Simulation summary

1. ordered W$_{0.5}$Mo$_{0.5}$ (#65), (1 0 0) face, 4.7 Å thick film: DFT-PBEsol mean distance to the nearest neighbour 2.642 Å, distance between the film's outermost nuclei 2.961 Å, shortest distance between two atoms 2.627 Å
2. Al1 B1 N2 (#8), (0 1 0) face, 4.0 Å thick film: HSE06@PBE computed smallest direct gap 2.537 eV
3. WMo3 (C2/m), (100) surface, 8.9 Å film: DFT (r2SCAN) mean distance to the nearest neighbour 2.660 Å, distance between the film's outermost nuclei 6.586 Å, shortest distance between two atoms 2.640 Å
4. S1 Se3 (#229): r²SCAN+D4 (remark: doubtful: the cell and its end members may not have kept one structure) energy of mixing from Se and S in the Pm-3m structure 4.671 meV/atom